Simulation summary

SiO₂/4H-SiC(112̄0), Si vacancy (charge -1; spin moment 1 μB; 2.2 Å into the 4H-SiC from the interface; nearest its centre are C at 0.5 Å, C at 1.6 Å and C at 1.7 Å) in a stack by PBEsol on HSE06 geometries (remark: atoms' shifts narrowly missed their lab check; one small model of the interface; includes a wider rearrangement of the stack; atoms move off their sites) => initial-state contribution to the defect-induced C 1s binding-energy shift of an atom 3.2 Å from the defect's center -0.33 eV